Computed values

Task: estimate the SG4 result for Sn substituting for Bi in MgCu4Bi (space group F-43m) (1 in 4) (remark: doubtful).
Answer: energy of substitution -0.74 eV

Q: What does r²SCAN give for the Cl_Te defect in Hf6FeTe2 (space group P31m) (1 of 6 replaced)?
A: The energy of substitution is 1.51 eV.

Q: What does GGA-PBEsol give for the Ag_Cd defect in Cu2CdGeSe4 (space group Pc) (1 of 4 replaced)?
A: The energy of substitution is 0.90 eV.

Task: estimate the r²SCAN result for the Ga_Zn defect in CaMgZn2Al2 (space group P-3m1) (1 of 12 replaced).
Answer: energy of substitution -0.23 eV

Q: What does GGA-PBEsol give for the Al_Zn defect (site 1 of 3) in RhPd4Zn5 (space group P4/mmm) (1 of 20 replaced)?
A: The energy of substitution is -0.71 eV.

Q: What does HSE give for the Co_Mn defect in Nb6MnAl (space group Pm-3) (1 of 4 replaced)?
A: The energy of substitution is -1.33 eV.

Q: What does vdW-DF give for the Fe_Ti defect in β-Ti3Au (1 of 24 replaced) (remark: doubtful: it includes the strain energy of another functional's geometry)?
A: The energy of substitution is 0.29 eV.

Q: What does r²SCAN give for the I_Te defect in Hg3Te2Cl2 (space group I213) (1 of 8 replaced) (remark: doubtful)?
A: The energy of substitution is 0.96 eV.

Task: estimate the PET-OMat-S (machine-learned potential) result for the Hf_La defect in MgLa2SnO6 (space group R-3) (1 of 6 replaced).
Answer: energy of substitution 1.36 eV

Q: What does PET-OMat-S (machine-learned potential) give for the Al_Si defect in Ba3Ga2Si2 (space group C2/m) (1 of 10 replaced)?
A: The energy of substitution is 0.57 eV.

Q: What does r²SCAN give for zirconium-site vanadium (13-fold site) in Zr3AgZn2 (space group P4/mmm) (1 of 12 replaced) (remark: doubtful: it includes the strain energy of another functional's geometry)?
A: The energy of substitution is 0.82 eV.

Task: estimate the r2SCAN+D3(BJ)-ATM result for the Bi_Y defect (site 2 of 2) in Y2ZnO4 (space group C2/m) (1 of 8 replaced) (remark: doubtful: it includes the strain energy of another functional's geometry).
Answer: energy of substitution 7.01 eV

Q: What does optB88-vdW give for Si substituting for C in Nb2CSSe (space group P3m1) (1 in 7) (remark: doubtful: it includes the strain energy of another functional's geometry)?
A: The energy of substitution is 2.18 eV.

Task: estimate the GGA-PBEsol result for the Si_In defect in LiCd2InTe4 (space group I-42m) (1 of 4 replaced) (remark: doubtful).
Answer: energy of substitution 1.60 eV

Task: estimate the r²SCAN result for the Fe_V defect in zircon-type LuVO4 (1 of 6 replaced) (remark: doubtful: two programs disagree under PBEsol).
Answer: energy of substitution 6.02 eV

Q: What does HSE give for Nb substituting for Sb (site 2 of 2) in hexagonal GeSb4Te7 (space group P-3m1) (1 in 16) (remark: doubtful: it includes the strain energy of another functional's geometry)?
A: The energy of substitution is -0.43 eV.

Q: What does r²SCAN give for I substituting for Te (5-fold site) in Sc4Te4Se (space group C2/m) (1 in 12)?
A: The energy of substitution is 0.58 eV.

Task: estimate the r2SCAN+rVV10 result for the Li_Pd defect (8-fold site) in Sr2CaPd3Sb4 (space group C222) (1 of 9 replaced).
Answer: energy of substitution -0.33 eV

Q: What does GAM give for S substituting for I in AuI (space group Cmcm) (1 in 16) (remark: doubtful: it includes the strain energy of another functional's geometry)?
A: The energy of substitution is 1.62 eV.

Q: What does SevenNet-l3i5 (machine-learned potential) give for the La_Ba defect in Ba4SrAu2O8 (space group I4/mmm) (1 of 12 replaced)?
A: The energy of substitution is -2.48 eV.

Task: estimate the rev-vdW-DF2 result for the Mn_Mg defect (site 1 of 3) in Ca6Mg5Al (space group C2/m) (1 of 10 replaced) (remark: doubtful: it includes the strain energy of another functional's geometry).
Answer: energy of substitution 1.58 eV

Task: estimate the r2SCAN+D3(BJ)-ATM result for the Ge_O defect (site 3 of 4) in h-YInO3 (1 of 18 replaced).
Answer: energy of substitution 9.06 eV

Task: estimate the HSE result for Bi substituting for Nb in fergusonite YNbO4 (space group C2/c) (1 in 4) (remark: doubtful: it includes the strain energy of another functional's geometry).
Answer: energy of substitution 7.92 eV

Q: What does BEEF-vdW give for Al substituting for In in Pd4In3 (space group R-3) (1 in 12) (remark: doubtful: it includes the strain energy of another functional's geometry)?
A: The energy of substitution is -0.66 eV.

Q: What does GGA-PBEsol give for Re substituting for Ge (site 2 of 2) in Ge3N4 (space group P31c) (1 in 12) (remark: doubtful: two programs disagree under PBEsol)?
A: The energy of substitution is 3.19 eV.

Q: What does GGA-PBEsol give for the Ta_Y defect in MgYAg6 (space group C2/m) (1 of 4 replaced)?
A: The energy of substitution is 2.35 eV.

Task: estimate the GGA-PBEsol result for the Sn_Al defect in Ni4Al (space group C2/m) (1 of 6 replaced).
Answer: energy of substitution 1.04 eV

Task: estimate the HSE06+D3(BJ) result for the Br_S defect (site 1 of 2) in 4Hb-TaS2 (1 of 24 replaced).
Answer: energy of substitution 0.39 eV

Q: What does HSE give for the Pb_Sc defect in monoclinic wolframite ScNbO4 (1 of 4 replaced) (remark: doubtful: it includes the strain energy of another functional's geometry)?
A: The energy of substitution is 8.53 eV.

Q: What does AM05 give for the In_Al defect in YAlGeO5 (space group Pbam) (1 of 4 replaced) (remark: doubtful: it includes the strain energy of another functional's geometry)?
A: The energy of substitution is 5.03 eV.

Q: What does GGA-PBEsol give for Hf substituting for Sc (next to 12 Al, 1 La and 3 Sc) in LaSc3Al8 (space group P3m1) (1 in 9)?
A: The energy of substitution is 0.22 eV.

Q: What does WC give for F substituting for Cl in Rb4AuI2Cl (space group P2/m) (1 in 4) (remark: doubtful: it includes the strain energy of another functional's geometry)?
A: The energy of substitution is -0.79 eV.